We ran r2SCAN+rVV10 with HSE06 band edges on a BaSe3(100)/hexagonal CuI(0001)A heterostructure and found that its valence offset (film less substrate) is -0.889 eV and its conduction offset (film less substrate) is -1.63 eV. When a Cs2HgO2(001)/AlGaN2(010) [wurtzite (10-10)] heterostructure is calculated with r2SCAN+rVV10 with HSE06 band edges, the valence offset (film less substrate) is 2.60 eV and the conduction offset (film less substrate) is 1.62 eV. We ran r2SCAN+rVV10 with HSE06 band edges on a CaHBr(001)/CdO(100) heterostructure and found that its valence offset (film less substrate) is -1.93 eV and its conduction offset (film less substrate) is 2.35 eV. When a KI(110)/CuInS2(110) heterostructure, fit 2 is calculated with r2SCAN+rVV10 with HSE06 band edges, the valence offset (film less substrate) is -1.28 eV and the conduction offset (film less substrate) is 2.24 eV. We ran r2SCAN+rVV10 with HSE06 band edges on Pnma YF3(010) on P42/mnm TiO2(110) and found that its valence offset (film less substrate) is -3.27 eV and its conduction offset (film less substrate) is 3.67 eV. We ran r2SCAN+rVV10 with HSE06 band edges on a cubic CdS(110)/InGaO3(11-20) heterostructure and found that its valence offset (film less substrate) is 1.60 eV and its conduction offset (film less substrate) is 0.414 eV. We ran r2SCAN+rVV10 with HSE06 band edges on Cmcm KCuO2(010) on P-421m BaTe3(100) and found that its valence offset (film less substrate) is -0.00921 eV and its conduction offset (film less substrate) is 1.55 eV. We ran r2SCAN+rVV10 with HSE06 band edges on a CuInSe2(110)/cubic CuI(110) heterostructure and found that its valence offset (film less substrate) is 0.0536 eV and its conduction offset (film less substrate) is -1.76 eV.